First-principles data

According to r²SCAN+D3(BJ), neutral interstitial Li in trigonal FrAsTeO6 (P312, no. 149) (27-atom supercell, elemental reference states) (remark: doubtful: the cell's symmetry or starting geometry may have kept it from a lower structure) has a defect formation enthalpy ΔHf of 0.98 eV.